Calculated properties

- Si(100)-2×1 surface saturated with H–Si–Si–OH dimers, all oriented the same way within a row, N atom (in C6H18N3Sn; bonded to 2 C and Sn; one of 3 alike) of the adsorbed product of the step O-H* + Sn(NMe2)4 → O-Sn(NMe2)3* + HNMe2, surface coverage 0.85 nm⁻²: HSE06 ΔSCF on r2SCAN+rVV10 geometries (remark: its lab check passed, but had no case like this; the surface is metastable, as it has a lower form; the product may have lower forms) core-level N 1s binding energy (from the vacuum level of the adsorbate-free surface, calibrated to one measured line) 403.31 eV
- amorphous In-Zn oxide (In:Zn = 1:2), Zn atom (bonded to 4 O; 3.70 Å from the defect) at an O vacancy holding one H (charge +1; as H on metal; the missing O was bonded to 2 In and 2 Zn; nearest metals Zn at 1.9 Å, In at 2.3 Å, Zn at 2.6 Å, In at 2.7 Å and Zn at 3.1 Å): LAK on r2SCAN geometries (remark: such values missed their lab check; a learned potential made the glass) quadrupole coupling C_Q of ⁶⁷Zn 15.5 MHz
- the aqueous cleavage of the Si-N bond of SiF3-NHSiH3 (a cluster model of silicon nitride) by OH⁻, no further explicit waters, etchant at 1 mol/L, associative path: DLPNO-CCSD(T)/CBS//B3LYP-D4 plus ωB97M-V/SMD solvation (remark: this method missed its lab check; the change with temperature is unreliable; with so few waters the barrier may be far off; ωB97M-V's Si-N barriers are far below those from measured etch rates) log10 of the Eyring rate per bond in s⁻¹ (80 °C, 1 mol/L of etchant) -4.8
- m-hafnia, Ca(Hf)-W(Hf) pair, charge +1, spin 1/2, about C1 symmetry, nucleus: O with 3 Hf at 2.04 to 2.19 Å, 2.8 Å from the atom with the most spin: PBEsol on HSE06 geometries (remark: this charge is never the stable one; the sign means little, as η is near 1) quadrupole coupling eQVzz/h of ¹⁷O -1.42 MHz
- F_O defect in melt-quenched amorphous InGaZnO4 (quench rate: 3 K/ps), on O site, pre-defect bond distances 1.85 Å to Ga and 2.03/2.07/2.09 Å to Zn: HSE06 (remark: a learned potential made the glass; not checked against measurements; one site in one model) Fermi level, counted upwards from the conduction band minimum, at which the ion takes two electrons and parts into a neutral O vacancy and a distant ion (charge +1) 0.92 eV
- Ge(111), with one H on each top Ge atom, etch step (*Ge)SiH(OH)2 + HCl(g) → *GeH + SiHCl(OH)2(g) (HCl breaking the last Si-Ge back bond), 1.25 nm² cell: r2SCAN+rVV10 (remark: its k-points omit Γ, so the gap may be too wide) highest occupied level of the slab (before the step, relative to vacuum) -5.02 eV, lowest unoccupied level of the slab (before the step, relative to vacuum) -3.53 eV, highest occupied level of the slab (after the step, with any gaseous product gone, relative to vacuum) -4.69 eV
- 4H-SiC in P63mc, K on C's site, 4H polytype, hexagonal (h) C site, charge +1, 2 unpaired electrons, no free-carrier scattering, 1e20 defects/cm³, averaged over directions: HSE06 (partly with r2SCAN force constants) + T-matrix and Boltzmann transport (remark: the same calculation in r2SCAN missed its lab check on dopants that give free carriers; the defect's scattering is probably a little low; leaves out scattering by the defect's spin or reorientation; from a small supercell, whose images affect the defect strongly) lattice thermal conductivity at 200 K 290 W/(m K), lattice thermal conductivity at 400 K 135 W/(m K), lattice thermal conductivity at 600 K 93.7 W/(m K)
- α-AlF3(01-12) with one extra AlF3 formula unit, ligand transfer F* + Zn(acac)2 → acac* + ZnF(acac), which hands acac to the added Al atom (originally bonded to 5 F), A = 1.92 nm² per surface cell: r2SCAN+rVV10 (remark: not checked against measurements; the product has a lower form) reaction energy (from the most strongly bound state found to the separated products) 3.26 eV
- (0001) surface of β-Si3N4 bearing 6.0 NH2 and 6.0 NH per square nanometer, band of the wag of NH2 bonded to Hf and Si (mixed with the twist of NH2 bonded to Hf and Si; the highest in wavenumber of 3 such; one mode per cell) at the reacting site after the step N-H* + HfCl4 → N-HfCl3* + HCl, A_cell = 1.5 nm²: r2SCAN+rVV10 (remark: such values missed their lab check in r2SCAN+rVV10; the product may have lower forms) harmonic wavenumber 950 cm-1
- hydroxylated α-Al2O3(0001), with 15.3 bridging OH per nm², reaction O-H* + B(OEt)3 → O-B(OEt)2* + EtOH (first ligand exchange), lateral cell size 1.37 nm²: HSE06-D3(BJ)//r2SCAN+rVV10 (remark: not checked against measurements) adsorption energy before reaction (negative if bound) -1.05 eV, reaction energy (from the separated reactants to the separated products) -0.29 eV, reaction energy (from the separated reactants to the adsorbed products, before desorption) -1.10 eV, desorption energy of the gaseous product 0.81 eV
- reaction Rh(MeCp)(chd)* → Rh(MeCp)* + chd* on Rh(100), chd: 1,3-cyclohexadiene: harmonic transition-state theory on RPBE//rev-vdW-DF2 (remark: the path may rise further; only an estimate, as no saddle converged) log10 of the reaction probability per collision from the gas (300 °C) -15.2
- reaction Ru(CH2CHCHCH2)(PhEt)* → Ru(cyclo[C(CHCH3)CHCHCHCHCH])(CH2CHCHCH2)* + H* on Ru(0001) precovered with 7.5 NH per nm², 1.59 nm² cell, PhEt: ethylbenzene: rev-vdW-DF2 (remark: this method missed its lab check on clean surfaces' barriers; an adsorbate's ring lies on the surface, and has nearly left its metal; the layer has a lower arrangement that the search missed) activation barrier from the adsorbed reactant 0.53 eV
- MFM capacitor at V = 0 (film: Pca21 Hf0.5Zr0.5O2 (001), both electrodes: WN (0001) with N termination), idealized single-domain stack with sharp interfaces, ordered alloy film of 8 cation planes, its in-plane lattice imposed on WN (NiAs prototype), polarization taken as the change from cubic fluorite: PBEsol on r2SCAN+rVV10 geometries (remark: the same calculation in HSE06 missed its lab check; the electrode is strained by up to 7.2%; the relaxation didn't fully converge; an electrode reconstructed) electron barrier (interface that the polarization points away from) 0.97 eV, electron barrier (interface that the polarization points toward) 2.78 eV, hole barrier (interface that the polarization points toward) 1.30 eV
- H_i in a-In-Mg-O (In:Mg = 5:1), 145-atom supercell, sample 5, EF at the CBM, referenced to ½H2: HSE06 (remark: a learned potential made the glass; the activation energy is too high, to judge by measurements on In-Ga-Zn oxides) lowest formation energy plus long-range migration barrier (charge +1) -0.46 eV
- TiSi2 in Fddd, randomly placed Sn atoms on Si sites, 2.9 per 100 lattice sites, or 4% of the Si sites: PBEsol typical distance from Sn to the nearest Sn 4.88 Å, typical distance from Sn to the nearest Ti 2.64 Å, typical distance from Sn to the nearest Si 2.65 Å, typical distance from Ti to the nearest Ti 3.15 Å, typical distance from Ti to the nearest Si 2.54 Å, typical distance from Si to the nearest Si 2.52 Å
- attack of HF(aq) that breaks the Si–N bond of Si(NH2)3-NH2 (a cluster representing silicon nitride), associative attack at 1 molar etchant, with 2 more water molecules included explicitly: LC-ωPBE-D3(BJ)/SMD//B3LYP-D4 (remark: this method missed its lab check; the change with temperature is unreliable; ωB97M-V's Si-N barriers are far below those from measured etch rates) log10 of the Eyring rate per bond in s⁻¹ (80 °C, 1 mol/L of etchant) 10.0
- polar orthorhombic (Pca21) HfO2 with Sr on 3.12% of the cation sites and Mo on 3.12% of the cation sites, stress-free, one quasi-random Hf30SrMoO64 cell: r2SCAN+rVV10 mean Born effective charge of Sr 2.66 e, mean Born effective charge of Hf 5.23 e, mean Born effective charge of Mo 6.30 e, mean Born effective charge of O -2.59 e
- added oxygen atom in amorphous W4N, in a single cell, highest saddle point of the easiest unbounded migration path, W neighbours at 1.93, 1.95, 2.16, 2.19 Å, ZPE-uncorrected: RPBE on rescaled r2SCAN geometries (remark: not checked against measurements; a site's energy may be too low, if the glass itself settled; a most stable site has a host atom moved to another place, and a lower one may have been missed; for H in metallic glasses such barriers are mostly above the measured ones; a learned potential made the glass) activation energy of diffusion 2.05 eV
- amorphous In-Ga-Zn oxide (In:Ga:Zn = 3:1:1), O atom (bonded to 4 In; 3.53 Å from the defect) at an O vacancy (charge +2; the missing O was bonded to 4 In; nearest metals In at 2.2 Å, In at 2.5 Å, In at 2.6 Å, In at 2.7 Å and In at 3.1 Å): HSE06 on r2SCAN geometries (remark: such values missed their lab check; a learned potential made the glass; the sign means little, as η is near 1) quadrupole coupling C_Q of ¹⁷O 3.63 MHz
- BF2 on Ir(100): RPBE//rev-vdW-DF2 (remark: the same calculation in rev-vdW-DF2 missed its lab check) formation energy (against HF(g), BH3(g) and H2(g)) -3.24 eV
- P-for-Ru substitution at the Σ7 [-111] (321) symmetrical tilt GB of RuAl (CsCl prototype), 3.0 solutes per nm² of boundary: PBEsol + Landauer transport (remark: the same calculation in r2SCAN missed its lab check on pure metals' clean boundaries; the solute changed the boundary's structure; may not be converged) specific resistance added to the clean boundary's 0.5 fΩ m², specific resistance 1.57 fΩ m², mean electron reflection probability 68.2 %, Landauer conductance per area 0.4350 ×10¹⁵ S/m²
- cubic boron arsenide, V(As), overall spin moment 1 μB when the defect charge is 0, 0 μB when it is -1: HISS (remark: the same atoms are lower as another defect; the spin is unsure; may be a broken-symmetry spin state; this method missed its lab check) transition level above valence band (0/-1) 1.16 eV, transition level below conduction band (0/-1) 0.99 eV
- α-cristobalite SiO2(101) with 4.9 single silanols per nm², band of the bend of OH bonded to Si (mixed with the Si-O stretch of OH bonded to Si; the 3rd highest in wavenumber of 3 such; 2 modes per cell) at the reacting site before the step Sn-O-H* + HfCl4 → Sn-O-HfCl3* + HCl (earlier: SnCl4 binds at O-H and loses Cl as HCl, then H2O replaces the grafted group's Cl with OH, releasing HCl (three times)), 1.6 nm² cell: r2SCAN+rVV10 share of the named motion in the band 58 %
- dissociation of adsorbed Al(CH3)2Cl into adsorbed Al(CH3)2 and Cl on Al/Ir-terminated IrAl(110) with 9.8 preadsorbed F atoms per nm², lateral cell area: 1.02 nm²: optB88-vdW//rev-vdW-DF2 (remark: the same calculation in rev-vdW-DF2 missed its lab check on clean surfaces' barriers; the surface itself rearranges; the layer rearranges into a higher form than its reference, and a lower one may exist; an adsorbed state may be short-lived; it may split as it lands; the layer has a lower arrangement that the search missed; the saddle has no imaginary mode on a rigid slab; the search may have missed a lower arrangement of the layer; may include a further rebuilding of the surface) activation barrier from the adsorbed reactant 0.04 eV
- tetragonal hafnium orthosilicate in I41/amd, F(O)-V(Hf) pair, charge 0, spin 1/2, about C1 symmetry, nucleus: Hf with 8 O at 1.97 to 2.39 Å, 2.39 Å from the atom with the most spin: DD-PBE0 on HSE06 geometries (remark: this charge is never the stable one; the isotropic part lacks core polarization) isotropic ¹⁷⁷Hf hyperfine coupling a -10.8 MHz, axial ¹⁷⁷Hf hyperfine coupling b (A∥ = a + 2b) -0.44 MHz
- an In dangling bond (backed by two As and two O) near the interface of Al2O3 on In-terminated InAs(001), 1.0 Å into the InAs from interface 1, the upper cation-terminated (001) face of InAs against Al2O3, total charge +1, reaction: In-H + H on an anion → bare In + H2: r²SCAN (remark: one path at one site in one model; may include a change elsewhere in the stack; not checked against measurements) reverse barrier 1.25 eV
- O diffusion along the Σ19 (116)[1-10] symmetric tilt grain boundary in bcc W: PBEsol (remark: the same calculation in r2SCAN missed its lab check) migration barrier of the interstitial O (along [1-10]) 0.97 eV, migration barrier of the interstitial O (along [33-1]) 3.33 eV
- Ge–O bond-breaking reaction in aqueous HF2⁻ etching of SiGe oxide, modeled by the Ge(OH)3-OSiH3 cluster, associative attack at 1 molar etchant, with 2 more water molecules included explicitly: LC-ωPBE-D3(BJ)/SMD//B3LYP-D4 (remark: this method missed its lab check) Gibbs energy of the reactant complex relative to the separated reactants (25 °C) 8.8 kJ/mol, Gibbs energy of the first transition state relative to the separated reactants (Ge-F forms, 25 °C) 28.5 kJ/mol, Gibbs energy of the intermediate relative to the separated reactants (adduct, 25 °C) 14.7 kJ/mol, Gibbs energy of the second transition state relative to the separated reactants (Ge-O breaks and H transfer, 25 °C) 43.2 kJ/mol, Gibbs energy of the product complex relative to the separated reactants (25 °C) 0.5 kJ/mol
- gallium zinc oxide (amorphous, 1 Ga per 2 Zn), hydroxyl's H at interstitial H (charge +1): HSE06 on r2SCAN geometries (remark: such values missed their lab check, which had only other elements; a learned potential made the glass; most sites include a lasting rearrangement of the glass) size of the quadrupole coupling C_Q of ²H (mean over the 3 sites where its O is bonded to 2 Zn) 0.260 MHz, size of the quadrupole coupling C_Q of ²H (mean over the 9 sites where its O is bonded to 3 Zn) 0.260 MHz
- Si-H bond oxidation by H2O2 together with HF in water, with the SiH(SiH3)2-H cluster representing silicon, 3 extra explicit H2O, preassociated etchant at 1 mol/L, concerted oxidation: DLPNO-CCSD(T)/CBS//B3LYP-D4 plus ωB97M-V/SMD solvation (remark: this method missed its lab check; the change with temperature is unreliable) log10 of the Eyring rate per bond in s⁻¹ (80 °C, 1 mol/L of preassociated etchant) -10.1
- dissociation of [Hf(HPO4)(H2O)6]²⁺ into [Hf(HPO4)(OH)(H2O)4]⁺, H2O and H⁺ in water, ligand, in any protonation state: phosphate: ωB97M-V/SMD//B3LYP-D4 with 12 explicit outer waters plus a DLPNO-CCSD(T) correction found without them (remark: the same calculation in ωB97M-V/SMD missed its lab check; the method's mean absolute error on like measurements is 1.9 log units) pKa at 25 °C 0.2
- oxidation of GeH(SiH3)2-SiH3 (cluster model of SiGe) at the Ge-Si bond by CH₃CO₃H in the presence of HF in water, 3 extra explicit H2O, preassociated etchant at 1 mol/L, concerted oxidation: LC-ωPBE-D3(BJ)/SMD//B3LYP-D4 (remark: this method missed its lab check; the change with temperature is unreliable; ωB97M-V's barriers for Ge and SiGe are far above those from measured etch rates) log10 of the Eyring rate per bond in s⁻¹ (80 °C, 1 mol/L of preassociated etchant) -8.3